Calculated properties

formula  symmetry  case  theory  lowest q = 0 optical phonon frequency ν_opt (minus sign if imaginary) [cm⁻¹]
CaPtPb₂O₆  Cmmm  5 GPa  DFT-r2SCAN  73.74